DFT results

PtS (P42/mmc), (110)-plane biaxial strain: -2.4%, cell clamped out of plane by DFT-r2SCAN => energy relative to the unstrained cell 26.04 meV/atom, mean in-plane stress, positive in tension -9.851 GPa
CdHgSeTe (Pm), uniaxial strain ∥ [001]: +0.8% by DFT-r2SCAN => energy relative to the unstrained cell 0.253 meV/atom, uniaxial stress, positive in tension 0.315 GPa
Cu2HgPbS4 (I-42m), +2% biaxial strain in the (001) plane by PET-OMat-S (machine-learned potential) => energy relative to the unstrained cell 2.975 meV/atom, mean in-plane stress, positive in tension 1.027 GPa
Cd3S3TeZn (P3m1), biaxially strained by -3% in the (0001) plane by Stillinger-Weber (force field) => energy relative to the unstrained cell 22.23 meV/atom, mean in-plane stress, positive in tension -4.955 GPa
NOTa (C2/m), biaxially strained by -0.8% in the (001) plane by AM05 => energy relative to the unstrained cell 2.644 meV/atom, mean in-plane stress, positive in tension -3.985 GPa
F4LiRh (Cmmm), uniaxial strain ∥ [010]: +2.4% by DFT-PBEsol => energy relative to the unstrained cell 0.570 meV/atom, uniaxial stress, positive in tension 0.625 GPa
GeSi3 (Pmma), -1% uniaxial strain along [100] by DFT-r2SCAN => energy relative to the unstrained cell 1.127 meV/atom, uniaxial stress, positive in tension -1.707 GPa
Ge2O7ScY (C2), biaxially strained by -0.8% in the (001) plane by r2SCAN+D3(BJ)-ATM => energy relative to the unstrained cell 1.045 meV/atom, mean in-plane stress, positive in tension -1.615 GPa
Al2O6Sr3 (I4/mmm), biaxially strained by -0.8% in the (001) plane by DFT-PBEsol => energy relative to the unstrained cell 1.803 meV/atom, mean in-plane stress, positive in tension -2.619 GPa
Cl4In2RbTl (P2/m), biaxially strained by +2.4% in the (010) plane by DFT-r2SCAN => energy relative to the unstrained cell 2.973 meV/atom, mean in-plane stress, positive in tension 0.576 GPa
GaN2Sc (R-3m), +2% [0001] uniaxial strain, lateral dimensions fixed by r2SCAN+rVV10 => energy relative to the unstrained cell 5.731 meV/atom, uniaxial stress, positive in tension 8.869 GPa
Ga6In2SSe7 (P3m1), biaxially strained by +0.5% in the (0001) plane by rVV10 => energy relative to the unstrained cell 0.372 meV/atom, mean in-plane stress, positive in tension 0.443 GPa
Ge5SiSn2 (P3m1), uniaxial strain ∥ [0001]: -3% by PET-OMat-S (machine-learned potential) => energy relative to the unstrained cell 8.434 meV/atom, uniaxial stress, positive in tension -3.416 GPa
GaAl3P2Bi2 (R3m), +0.75% biaxial strain in the (0001) plane by MACE-MPA-0 (machine-learned potential) => energy relative to the unstrained cell 0.829 meV/atom, mean in-plane stress, positive in tension 0.676 GPa
Mg2O4Si (Cmc21), (001)-plane biaxial strain: +2.4%, cell clamped out of plane by MS0 => energy relative to the unstrained cell 11.22 meV/atom, mean in-plane stress, positive in tension 8.265 GPa
γ-N5P3, -3% [100] uniaxial strain, lateral dimensions fixed by DFT-PBEsol => energy relative to the unstrained cell 23.59 meV/atom, uniaxial stress, positive in tension -27.59 GPa
Ca3GeO8Sr3 (C2/m), biaxially strained by -1.5% in the (001) plane by r2SCAN+D3(BJ) => energy relative to the unstrained cell 5.518 meV/atom, mean in-plane stress, positive in tension -4.022 GPa
SrAl2C2 (P-3m1), +1% biaxial strain in the (0001) plane, other dimensions held by PET-OMat-S (machine-learned potential) => energy relative to the unstrained cell 2.528 meV/atom, mean in-plane stress, positive in tension 2.712 GPa
AlCs2ScTe4 (C2), biaxially strained by +1% in the (001) plane by DFT (LDA) => energy relative to the unstrained cell 0.619 meV/atom, mean in-plane stress, positive in tension 0.282 GPa
B2NP (P3m1), +3% biaxial strain in the (10-10) plane by DFT-PBEsol => energy relative to the unstrained cell 26.95 meV/atom, mean in-plane stress, positive in tension 15.77 GPa
SSeSi (C2/m), biaxially strained by -1.5% in the (001) plane by SevenNet-0+D3(BJ) (machine-learned potential) => energy relative to the unstrained cell 1.822 meV/atom, mean in-plane stress, positive in tension -0.800 GPa
NiO2 (P63mc), biaxially strained by +1.5% in the (0001) plane by vdW-DF-cx (remark: doubtful: it relaxed to a cell whose proportions differ from the given one's by over 8%) => energy relative to the unstrained cell 5.688 meV/atom, mean in-plane stress, positive in tension 6.070 GPa
Al2InN4Sc (P-4m2), (100)-plane biaxial strain: +2.4%, cell clamped out of plane by rSCAN => energy relative to the unstrained cell 17.84 meV/atom, mean in-plane stress, positive in tension 9.289 GPa
3R-MoSe2 (R3m), +2.4% biaxial strain in the (0001) plane, other dimensions held by r2SCAN+rVV10 => energy relative to the unstrained cell 16.28 meV/atom, mean in-plane stress, positive in tension 5.036 GPa